| compound | symmetry | method | remark | highest optical phonon frequency at Γ [cm-1] |
|---|---|---|---|---|
| HfTi3N2 | Amm2 | r2SCAN | without LO-TO splitting | 614 |